Calculated properties

At the HSE06 hybrid DFT level, B on Ga's site next to In on Ga's site in wurtzite GaN (P63mc) (charge +1, spin 1/2, about C1 symmetry, nucleus: Ga with 4 N at 1.93 to 1.95 Å, 1.93 Å from the atom with the most spin, the lower in isotropic coupling's size of 2 such) shows a CQ(⁶⁹Ga) of 12.7 MHz, a quadrupole asymmetry parameter of 0.04, an atomic spin population (Voronoi partitioning) of -0.005 electrons, a spin-up minus spin-down s occupation in the atom's PAW sphere of -0.006 electrons, an atomic p spin population ρp (PAW sphere) of -0.011 electrons and a Nd↑ − Nd↓ in the atom's PAW sphere of 0.009 electrons.